Simulation summary

According to GGA-PBE, the InBNP (11-20) surface (#160) (8.5 Å film) has a calculated direct band gap of 0.185 eV.

At the GGA-PBEsol level, the (010) surface of AlBN2 (Cm) (5.4 Å film) shows an ionization potential (IP) of 5.11 eV.

At the LDA level, the CsMgCl3 (10-10) surface (#194) (6.2 Å film) shows a specific surface energy of 0.20 J m⁻².

According to r2SCAN+rVV10, MoPt2Si3 (Pmc21) has an average DOS within approximately ±0.4 eV of the Fermi level of 0.203 states/eV per atom.

According to rVV10, an ultrathin sheet of ordered Ge0.5Si0.5CrSe3 (#146) (1 layer) has an ionization potential (IP) of 5.76 eV.

According to PET-OMat-S (machine-learned potential), Ni3Sn2Bi2 (#12) has a frequency of the lowest Γ-point optical mode (negative values denote imaginary frequencies) of 69.88 cm-1.

According to GGA-PBE, RbC8 (P6/mmm) (remark: doubtful) has an average DOS within approximately ±0.4 eV of the Fermi level of 0.208 states/eV per atom.

According to GGA-PBEsol, the CoNi2Cu (110) surface (#25) (6.0 Å film) has a net magnetization of 0.76 μ_B/atom.

At the GGA-PBEsol level, the (10-10) surface of CrFeTe2 (P-3m1) (10.4 Å film) (remark: doubtful) shows an average DOS within approximately ±0.2 eV of the Fermi level of 0.732 states/eV per atom and a spin polarization near the Fermi level of 26.89 %.

According to rev-vdW-DF2, ordered Sb2Se1.5Te1.5 (#12) has a mean interlayer spacing ⟨d⟩ of 9.823 angstrom.

According to r2SCAN+SOC, neutral H at an interstitial site in 6R-TaS2 (24-atom cell) has an average DOS within approximately ±0.4 eV of the Fermi level of 0.413 states/eV per atom.

At the MACE-MPA-0 (machine-learned potential) level, HfSc5FeSb2 (#38) shows a volume per atom of 21.7 Å3/atom.

At the vdW-DF-cx level, the (11-20) surface of nickeline (NiAs) (P63/mmc) (7.3 Å film) (remark: doubtful: it includes the strain energy of another functional's geometry) shows a specific surface energy of 1.28 J m⁻².

At the WC level, Lu2CoGa8 (#123) shows an average DOS within approximately ±0.4 eV of the Fermi level of 0.356 states/eV per atom.

At the PET-OMat-S (machine-learned potential) level, TaVP2 (#44) shows a frequency of the lowest Γ-point optical mode (negative values denote imaginary frequencies) of 172.8 cm-1.

According to PET-MAD-S 1.6+D3(BJ) (machine-learned potential), Zn substituting for Ga (next to 1 As and 3 Sb) in Ga2Al3As4Sb (Cm) (1 in 6) has a ΔE_sub of 0.43 eV.